DFT results

## substitutional W on the Pd site in amorphous Pd78Cu6Si16, sample mean, one value per site
r²SCAN results
remark: not checked against measurements; a learned potential made the glass; sites were chosen for an easy hop of the host's atom
vacancy-mediated migration barrier into an adjacent Pd vacancy: 0.55 eV